Computed values

compound, space group, system, functional, result
Ba2IrCuIn4, Amm2, -, PET-MAD-S 1.6 (machine-learned potential), atomic volume 26.5 Å³/atom
hexagonal AlCoTi, No. 189, -, DFT-PBEsol, electronic density of states near the Fermi level (within about 0.2 eV) 0.544 states/eV per atom; degree of spin polarisation around E_F 14.13 %; highest spin moment of any atom 0.261 μ_B
Cd4ZnSTeSe3, C2, +1.6% uniaxial strain along [010], DFT-r2SCAN, "E(ε) − E(0) 0.641 meV per atom; uniaxial stress (+ tensile, − compressive) 0.516 GPa"
trigonal Cs2IrF6 (caesium hexafluoroiridate(IV)), No. 164, -, DFT-PBEsol, heat of formation -2.21 eV atom⁻¹